First-principles data

At the DFT-PBEsol level, the (110) surface plane of Fe$_{3}$Ni$_{7}$ (space group C2/m, no. 12) (13.4 Å film) shows a calculated E$_{gap}$ of 0.00 eV.

According to DFT-PBEsol, the (101) surface plane of AuNi$_{2}$Zr$_{2}$ (space group P4/mbm, no. 127) (10.4 Å film) has a calculated E$_{gap}$ of 0.00 eV.

At the DFT-HSE06 level, the (010) surface plane of Au$_{2}$SbSn$_{2}$ (space group Cmc2$_{1}$, no. 36) (12.6 Å film) shows a calculated E$_{gap}$ of 0.00 eV.

At the mBEEF level, the (11$\bar{2}$0) surface plane of NiSb$_{2}$Sn (space group P3m1, no. 156) (8.2 Å film) shows a calculated E$_{gap}$ of 0.00 eV.

According to SOGGA, the (11$\bar{2}$0) surface plane of Co$_{3}$Ni$_{2}$Pd (space group P3m1, no. 156) (6.3 Å film) has a calculated E$_{gap}$ of 0.00 eV.

At the r²SCAN+D3(BJ)-ATM level, a free-standing 2D crystal of Cl$_{6}$Li$_{2}$Te (space group P$\bar{3}$1m, no. 162) (1 layer) shows a calculated E$_{gap}$ of 3.27 eV.

At the DFT-HSE06 level, the (100) surface of Ta5Cr (space group Cmmm) (9.2 Å film) shows a calculated E$_{gap}$ of 0.00 eV.

At the DFT-HSE06 level, a (100) surface slab of BaNiO2 (about 14 Å thick, with Se for the outermost O) (remark: doubtful) shows a calculated E$_{gap}$ of 0.51 eV.

According to HISS+SOC, the (010) surface plane of CaO$_{5}$TeZn (space group C2/c, no. 15) (9.2 Å film) has a calculated E$_{gap}$ of 4.24 eV.

According to v2-sregTM, CrN$_{5}$Nb$_{4}$ (space group I4/m, no. 87) has a calculated E$_{gap}$ of 0.00 eV.

According to DFT-r2SCAN, epsilon-nickel nitride has a calculated E$_{gap}$ of 0.00 eV.

According to r²SCAN-L, the (001) surface plane of Co$_{5}$Se$_{8}$ (space group F$\bar{4}$3m, no. 216) (9.7 Å film) has a calculated E$_{gap}$ of 0.00 eV.